amorphous SiO2 surface bearing 4.1 OH groups per nm², reaction O-H* + RuCpEt(CO)2 → O-RuEt(CO)2* + CpH (RuCpEt(CO)2 = dicarbonyl(cyclopentadienyl)(ethyl)ruthenium) at a full inhibitor layer of acetic acid (bound by AcOH + OH* → C2H3O2* + H2O; 3.4 per nm²), surface cell area 1.45 nm² | r2SCAN+rVV10 (remark: one patch of a glass that a learned potential made; the slab has a lower form) | net Bader charge of the reacting O atom at the TS -1.48 e | net Bader charge of the reacting H atom at the TS 0.46 e | net Bader charge of the reacting Ru atom at the TS 1.02 e | net Bader charge of the reacting C atom at the TS -0.20 e
β-Si3N4(0001) with 6.0 OH and 6.0 NH per nm², carrying the product of O-H* + Ru(EtCp)(NC4H4) → O-Ru(EtCp)* + pyrrole, reaction Ru(EtCp)* + H2 → RuH(EtCp)* + H* (with that H on an atom that held the fragment), 1.50 nm² cell | r2SCAN+rVV10 (remark: the slab has a lower form) | net Bader charge of the reacting O atom at the TS -1.45 e | net Bader charge of the reacting Ru atom at the TS 0.65 e
model Ru native oxide: disordered RuO2 overlayer on Ru(0001), 3.8 OH per nm², reaction O-H* + Ru(tmm)(CO)3 → O-Ru(CO)3(tmm·H)* (Ru(tmm)(CO)3 = tricarbonyl(trimethylenemethane)ruthenium) at a full inhibitor layer of pyridine (bound by pyridine → pyridine*; 1.9 per nm²), surface cell area 1.57 nm² | r2SCAN+rVV10 (remark: one patch of a glass that a learned potential made; the reference layer relaxed to a lower form) | net Bader charge of the reacting O atom at the TS -0.96 e | net Bader charge of the reacting H atom at the TS 0.33 e | net Bader charge of the reacting Ru atom at the TS 0.95 e | net Bader charge of the reacting C atom at the TS -0.23 e
pristine W(110), reaction [C4H9O3P]H* + MoF6 → [C4H9O3P]MoF5* + HF at a full inhibitor layer of butylphosphonic acid (bound by BuPO3H2 → PC4H10O3* + ½ H2; 5.4 per nm²), less one molecule per cell,, surface cell area 1.48 nm² | r2SCAN+rVV10 (remark: an unconfirmed saddle; the reference layer relaxed to a lower form) | net Bader charge of the reacting O atom at the TS -1.49 e | net Bader charge of the reacting H atom at the TS 0.77 e | net Bader charge of the reacting Mo atom at the TS 2.31 e | net Bader charge of the reacting F atom at the TS -0.77 e
OH-terminated hexagonal La2O3(0001) at a coverage of 10.0 OH nm⁻², reaction Ru(tmm)(CO)3 → RuC7H6O3* (in which the surface's O-H bond parts; Ru(tmm)(CO)3 = tricarbonyl(trimethylenemethane)ruthenium), surface cell area 1.20 nm² | r2SCAN+rVV10 (remark: the slab has a lower form; the surface has many forms, and lower ones may exist) | net Bader charge of the reacting O atom at the TS -1.23 e | net Bader charge of the reacting H atom at the TS 0.60 e | net Bader charge of the reacting C atom at the TS 1.06 e
amorphous HfO2 surface bearing 6.7 OH groups per nm², reaction O-H* + HfCpCl3 → O-HfCl3* + CpH (HfCpCl3 = trichloro(cyclopentadienyl)hafnium) at a full inhibitor layer of butanethiol (bound by BuSH + OH* → C4H9S* + H2O; 3.3 per nm²), surface cell area 1.19 nm² | r2SCAN+rVV10 (remark: an unconfirmed saddle; one patch of a glass that a learned potential made) | net Bader charge of the reacting O atom at the TS -1.26 e | net Bader charge of the reacting H atom at the TS 0.43 e | net Bader charge of the reacting Hf atom at the TS 2.48 e | net Bader charge of the reacting C atom at the TS -0.23 e
pristine Ru(0001), reaction Si(OH)(OtBu)3 → C12H27O4Si* + H* (by O-H scission; Si(OH)(OtBu)3 = tris(tert-butoxy)(hydroxy)silane) at a full inhibitor layer of aniline (bound by aniline → C6H6N* + ½ H2; 1.9 per nm²), less one molecule per cell,, surface cell area 1.57 nm² | r2SCAN+rVV10 (remark: an unconfirmed saddle) | net Bader charge of the reacting O atom at the TS -1.47 e | net Bader charge of the reacting H atom at the TS 0.59 e
bare Cu(111), reaction [C8H17O3P]H* + HfCl4 → [C8H17O3P]HfCl3* + HCl at a full inhibitor layer of octylphosphonic acid (bound by OctPO3H2 → PC8H18O3* + ½ H2; 5.4 per nm²), less one molecule per cell,, 1.48 nm² cell | r2SCAN+rVV10 (remark: the reference layer relaxed to a lower form) | net Bader charge of the reacting O atom at the TS -1.51 e | net Bader charge of the reacting H atom at the TS 0.41 e | net Bader charge of the reacting Hf atom at the TS 2.57 e | net Bader charge of the reacting Cl atom at the TS -0.41 e
amorphous Al2O3 surface bearing 7.2 OH groups per nm², reaction O-[C3H9Si]* + ZnEt2 → O-ZnEt* + [C3H9Si]Et (ZnEt2 = diethylzinc) at a full inhibitor layer of (dimethylamino)trimethylsilane (bound by SiMe3(NMe2) + H* → SiC3H9* + C2H7N; 2.7 per nm²), less one molecule per cell,, surface cell area 1.11 nm² | r2SCAN+rVV10 (remark: one patch of a glass that a learned potential made; the slab has a lower form) | net Bader charge of the reacting O atom at the TS -1.61 e | net Bader charge of the reacting Si atom at the TS 2.93 e | net Bader charge of the reacting Zn atom at the TS 0.97 e | net Bader charge of the reacting C atom at the TS -0.50 e
a-Si2N2O with mixed termination (1.7 NH2 + 3.4 OH + 3.4 NH per nm²), reaction O-H* + Ru(EtCp)2 → O-Ru(EtCp)* + EtCpH (Ru(EtCp)2 = bis(ethylcyclopentadienyl)ruthenium) at a full inhibitor layer of (dimethylamino)trimethylsilane (bound by SiMe3(NMe2) + H* → SiC3H9* + C2H7N; 2.5 per nm²), less one molecule per cell,, surface cell area 1.18 nm² | r2SCAN+rVV10 (remark: one patch of a glass that a learned potential made; the slab has a lower form) | net Bader charge of the reacting O atom at the TS -1.51 e | net Bader charge of the reacting H atom at the TS 0.25 e | net Bader charge of the reacting Ru atom at the TS 0.79 e | net Bader charge of the reacting C atom at the TS -0.12 e
amorphous Ta2O5 surface bearing 4.7 OH groups per nm², reaction C2H5O* + H2 → EtOH + H* at a full inhibitor layer of ethanol (bound by EtOH + OH* → C2H5O* + H2O; 4.7 per nm²), surface cell area 1.27 nm² | r2SCAN+rVV10 (remark: an unconfirmed saddle; one patch of a glass that a learned potential made; the slab has a lower form) | net Bader charge of the reacting O atom at the TS -1.20 e
hydroxylated wurtzite ZnO(0001), with 5.6 bridging OH per nm², reaction Mo(CO)6 → Mo(CO)5* + CO, 1.08 nm² cell | r2SCAN+rVV10 (remark: the polar slab has an unscreened field) | net Bader charge of the reacting O atom at the TS -1.23 e | net Bader charge of the reacting Mo atom at the TS 1.49 e | net Bader charge of the reacting C atom at the TS 1.12 e